DFT results

compound; space group; case; method; remark; result
TiRu6Al5; I4/mmm; neutral Ru vacancy (next to 8 Al), 24-atom cell; SOGGA11; -; density of states within about 0.4 eV of the Fermi level 0.694 states/eV per atom
GaFe3Si2; P6/mmm, hexagonal; neutral C at an interstitial site, 36 atoms per supercell; r2SCAN; -; "density of states within about 0.4 eV of the Fermi level 0.437 states/eV per atom; spin polarisation near the Fermi level -24.19 %; largest spin moment on one atom 2.067 μB"
Sc8SiAs3Te4; R-3m, rhombohedral; I-for-Te substitution (site 1 of 2), site fraction 1/8; PBEsol; -; density of states within about 0.4 eV of the Fermi level 0.423 states/eV per atom
TiNbMo5; Fmm2; Cr substituting for Mo (site 4 of 5), 20% Cr; LDA; -; density of states within about 0.4 eV of the Fermi level 0.905 states/eV per atom
NiYbSb; F-43m, cubic; neutral Yb monovacancy, 24 atoms per supercell; AM05; 4f moments left out; "density of states within about 0.4 eV of the Fermi level 0.963 states/eV per atom; net spin moment of the cell 0.004 μB; largest spin moment on one atom 0.001 μB"
ditantalum silicide; I4/mcm, tetragonal; Mg-for-Si substitution, x_Mg = 25%; HSE06; -; density of states within about 0.4 eV of the Fermi level 0.455 states/eV per atom
Pd5MnSi; P4/mmm, tetragonal; neutral Pd monovacancy (11-fold site), 28 atoms per supercell; PBEsol; -; "density of states within about 0.4 eV of the Fermi level 0.399 states/eV per atom; spin polarisation near the Fermi level 20.38 %; net spin moment of the cell 16.26 μB; largest spin moment on one atom 3.915 μB"
Al4Pt2MoNb; Pmm2, orthorhombic; neutral Al monovacancy (site 4 of 4), 32 atoms per supercell; r²SCAN+SOC; -; density of states within about 0.4 eV of the Fermi level 0.613 states/eV per atom
tungsten diarsenide; C2/m, monoclinic; -; vdW-DF-cx; -; density of states within about 0.4 eV of the Fermi level 0.406 states/eV per atom
Ga2Ag3Ca; P6/mmm, hexagonal; -; PBEsol; -; density of states within about 0.4 eV of the Fermi level 0.392 states/eV per atom
YLa2MgO; P4/mmm, tetragonal; neutral Mg on the La site, 30 atoms per supercell; HSE06; -; density of states within about 0.4 eV of the Fermi level 0.663 states/eV per atom
ZnTi4N3; P63/mmc, hexagonal; Al-for-Zn substitution, x_Al = 25%; r²SCAN+D3(BJ)-ATM; -; density of states within about 0.4 eV of the Fermi level 0.401 states/eV per atom
Hf3SSe3Te2; P3m1, trigonal; -; rVV10; -; density of states within about 0.4 eV of the Fermi level 0.221 states/eV per atom
Cr2MnGeSe6; R3, rhombohedral; neutral Se monovacancy (site 2 of 2), 30 atoms per supercell; r²SCAN+rVV10; -; "density of states within about 0.4 eV of the Fermi level 0.342 states/eV per atom; spin polarisation near the Fermi level 55.96 %; net spin moment of the cell 30.1 μB; largest spin moment on one atom 4.138 μB"
SnIn2YSe4; P2/m, monoclinic; -; r2SCAN; -; density of states within about 0.4 eV of the Fermi level 0.301 states/eV per atom
La2RhNi3Si4; P-4m2; neutral La interstitial, 30-atom cell; r2SCAN; -; density of states within about 0.4 eV of the Fermi level 0.456 states/eV per atom